Co2NiSn3 in Cmmm, #65; r2SCAN; volume per atom: 17.0 Å3/atom
Pt3Cu4Be16Ge in R3m, #160; r2SCAN; volume per atom: 9.4 Å3/atom
Y17MnGa5HfO36 in Cm, #8; r2SCAN; volume per atom: 13.1 Å3/atom
IrPt3Si2 in P-62m, #189; r2SCAN; volume per atom: 14.4 Å3/atom
Ba2Pt in R-3m, #166; rev-vdW-DF2; volume per atom: 43.4 Å3/atom
Sc3ZnC in Pm-3m, #221; r2SCAN; volume per atom: 18.1 Å3/atom
Cs2CuVS4 in Fddd, #70; r2SCAN+rVV10; volume per atom: 28.6 Å3/atom
Ba6Bi2Mg2Te5 in R-3m, #166; r2SCAN+rVV10; volume per atom: 40.1 Å3/atom